Calculated properties

crystal	space group	theory	remark	result
SrPt$_{2}$O$_{4}$	P$\bar{1}$, #2	r²SCAN	-	shear modulus 56.5 GPa; tensile modulus 147 GPa; Poisson's coefficient ν 0.31; D$_{calc}$ 9.65 g/cm³; bulk modulus 114 GPa; Ranganathan–Ostoja-Starzewski anisotropy index 0.91
CsK$_{2}$Cd$_{2}$Cl$_{7}$	I4/mmm, #139	r2SCAN+rVV10	-	occupation n_3p per Cl atom 5.7; VBM-referenced center of mass of the occupied Cl 3p partial DOS -1.16 eV
C$_{4}$H$_{6}$ClN$_{3}$Zn	P2$_{1}$/c, #14	HSE06	-	calculated VBM–CBM gap 6.2 eV
GaBi	Fmmm	r2SCAN+rVV10	-	absolute value of eQV_zz/h at the bismuth nucleus 98.8 MHz; highest-frequency Bi NQR line 16.4 MHz
LaRh$_{6}$SiAs$_{3}$	P$\bar{6}$m2, #187	r²SCAN	-	cell volume per atom 16 Å^3/atom
AgBS$_{2}$O$_{8}$	P4/ncc, #130	HSE06	-	calculated VBM–CBM gap 5.8 eV
La$_{2}$Rh$_{3}$Bi$_{2}$	I2$_{1}$3, #199	r²SCAN	-	volume-normalized absorption cross section of a small nanosphere in water (400–700 nm) 15 μm²/μm³; volume-normalized absorption cross section of a small nanosphere in water (700–1350 nm) 6.3 μm²/μm³
C$_{12}$H$_{24}$MgO$_{2}$	P$\bar{1}$, #2	r2SCAN+rVV10	-	incompressibility 13 GPa
ordered WTe$_{0.5}$Se$_{1.5}$	P$\bar{6}$m2, #187	r2SCAN+rVV10 shifted to the HSE06 gap	-	index of refraction at 589 nm for light polarized perpendicular to the c-axis 4.41; refractive index for 589 nm light polarised parallel to the c-axis 3.45
Ta$_{3}$B$_{2}$P	P6$_{3}$/mmc, #194	r²SCAN	-	average Bader volume per Ta atom 12.4 Å^3; average Bader volume per B atom 12.2 Å^3; average Bader volume per P atom 18.2 Å^3
TlSbO$_{2}$	C2/c, #15	r2SCAN+rVV10	-	cell volume per atom 20 Å^3/atom
Y$_{2}$V$_{2}$Co$_{15}$	R$\bar{3}$m, #166	r²SCAN	metallic, and in good metals electrons carry most of the heat	Pugh ratio (K/G) 2.31; longitudinal elastic wave velocity (v$_{l}$) 5.69 km/s; speed of sound (transverse waves) 2.98 km/s; average sound velocity 3.33 km/s; θ$_{Debye}$ 425 K; minimum lattice thermal conductivity 1.2 W/(m·K)
Ni$_{3}$SiS$_{4}$	C2, #5	r²SCAN	-	occupation n_3d per Ni atom 8.7; occupied Ni 3d band center relative to the Fermi level -2.16 eV; occupation n_3p per Si atom 2.2; occupation n_3p per S atom 4.7; occupied S 3p band center relative to the Fermi level -4.92 eV
CaMg8Pd4	I4/mmm	r²SCAN	-	average Bader volume per Ca atom 15.4 Å^3; average Bader volume per Mg atom 9.0 Å^3; average Bader volume per Pd atom 40.4 Å^3
Tl$_{4}$As	P4/nbm, #125	r2SCAN+rVV10	-	Tl 6s PDOS at E$_{F}$ (states/eV/Tl atom) 0.067; Tl 6p PDOS at E$_{F}$ (states/eV/Tl atom) 0.28; As 4s PDOS at E$_{F}$ (states/eV/As atom) 0.043; As 4p PDOS at E$_{F}$ (states/eV/As atom) 0.28
MnPdAs$_{6}$	C2/m, #12	r²SCAN	-	worst-axis ρ$_{0λ}$ 27.7 ×10⁻¹⁶ Ω m²